| Compound | Symmetry | Case | Method | Result |
|---|---|---|---|---|
| Zr2PdSi2 | Immm | - | LDA | density of states within about 0.4 eV of the Fermi level 0.615 states/eV per atom |
| CdP2 | Pna2_1 | lithium dopant on a cadmium site, 1 in 8 | r2SCAN | lattice constant a 9.867 Å; lattice constant b 5.423 Å; lattice constant c 5.205 Å; mean distance from the doped site to its 4 nearest neighbours 2.511 Å; change in volume per atom -0.793 % |